DFT results

crystal, space group, method, remark, result
Cl2CrF2In2, No. 2, hybrid DFT (HSE06), -, calculated least direct gap 2.53 eV
BrCl2NaSn, No. 11, hybrid DFT (HSE06), -, calculated least direct gap 3.48 eV; calculated band gap with spin-orbit coupling 3.27 eV; calculated least direct gap with spin-orbit coupling 3.41 eV
F4O2RbTc, No. 113, hybrid DFT (HSE06), -, calculated least direct gap 4.25 eV; calculated band gap with spin-orbit coupling 4.22 eV
Cu2O(PO4), Pnnm, DFT (r2SCAN), -, calculated least direct gap 0.32 eV
FNaNb6O15, No. 38, hybrid DFT (HSE06), -, calculated least direct gap 3.65 eV; calculated band gap with spin-orbit coupling 3.02 eV
K2W(O2)4, R-3c, hybrid DFT (HSE06), -, calculated least direct gap 4.30 eV; calculated band gap with spin-orbit coupling 4.28 eV; calculated least direct gap with spin-orbit coupling 4.29 eV
rubidium indium hydride (RbInH4), No. 88, hybrid DFT (HSE06), -, calculated least direct gap 5.47 eV; calculated band gap with spin-orbit coupling 5.14 eV
AlKO8Si3, No. 2, DFT (r2SCAN), -, calculated least direct gap 5.76 eV
sodium calcium germanide (Na2CaGe), No. 59, hybrid DFT (HSE06), -, calculated least direct gap 0.27 eV; calculated band gap with spin-orbit coupling 0.13 eV; calculated least direct gap with spin-orbit coupling 0.26 eV
Au2In2Se3S, C2, hybrid DFT (HSE06), -, calculated least direct gap 2.17 eV; calculated band gap with spin-orbit coupling 1.94 eV; calculated least direct gap with spin-orbit coupling 2.14 eV
P2PrSe6Tl, No. 14, r2SCAN+rVV10, 4f levels left out, calculated least direct gap 2.17 eV; calculated band gap with spin-orbit coupling 2.04 eV; calculated least direct gap with spin-orbit coupling 2.15 eV
sodium cerium titanium sulfide (Na3Ce2TiS6), No. 12, hybrid DFT (HSE06), -, calculated least direct gap 2.26 eV
cesium lithium thorium telluride (Cs2Li2ThTe4), No. 12, r2SCAN+rVV10, -, calculated least direct gap 1.83 eV; calculated band gap with spin-orbit coupling 1.62 eV
CdZnS2, Cm, DFT (r2SCAN), -, calculated least direct gap 1.94 eV
francium nickel selenide (Fr2Ni3Se4), No. 69, hybrid DFT (HSE06), -, calculated least direct gap 2.37 eV; calculated band gap with spin-orbit coupling 1.95 eV; calculated least direct gap with spin-orbit coupling 2.35 eV
Cu3PdO6, P2/m, hybrid DFT (HSE06), -, calculated least direct gap 1.17 eV